Simulation summary

r2SCAN run on hexagonal Au3Ca2Ga6 in P-62m, No. 189 finished: absorption of a small sphere in water (400 to 700 nm) = 16 μm²/μm³, absorption of a small sphere in water (700 to 1350 nm) = 3.8 μm²/μm³
r2SCAN run on orthorhombic MgPtSi in Pnma, No. 62 finished: elastic constant (C11) = 156 GPa, elastic constant (C12) = 88.4 GPa, elastic constant (C13) = 107 GPa, elastic constant (C22) = 180 GPa, elastic constant (C23) = 140 GPa, elastic constant (C33) = 203 GPa
r2SCAN run on orthorhombic Ba6InZn2 in Immm, No. 71 finished: electrons per atom (filled shells, Ba 5p) = 6.0, band centre from the Fermi level (filled shells, Ba 5p) = -14.49 eV, electrons per atom (filled shells, Zn 3d) = 10, band centre from the Fermi level (filled shells, Zn 3d) = -7.25 eV, electrons per atom (filled shells, In 5s) = 1.7, band centre from the Fermi level (filled shells, In 5s) = -4.82 eV
r²SCAN with spin–orbit coupling run on YSbO2S in P21/m finished: valence spin splitting = 0.00 meV, valence spin splitting coefficient α = 0.00 eV Å, conduction spin splitting = 0.00 meV, conduction spin splitting coefficient α = 0.00 eV Å
r2SCAN run on tetragonal Au2Ho2Sn in P4_2/mnm, No. 136 finished: interband ε2 (3 eV) = 14, interband ε2 (5 eV) = 5.7
r²SCAN+rVV10 run on monoclinic CeCs2LaS4 in P2/m, No. 10 finished: electron effective mass = 0.68 electron masses
r2SCAN run on Co2Ge in Pnma finished: shear modulus = 85.7 GPa, Young's modulus = 225 GPa, Poisson ratio = 0.31, density = 9.30 g/cm³, hydrostatic bulk modulus = 200 GPa, universal anisotropy index = 0.12; vs experiment: Co2Ge (hexagonal, P63/mmc): density 8.91 g/cm³
r²SCAN+rVV10 run on monoclinic Se4TeY5 in C2/m, No. 12 finished: resistivity times mean free path along worst axis = 21.0 ×10⁻¹⁶ Ω m²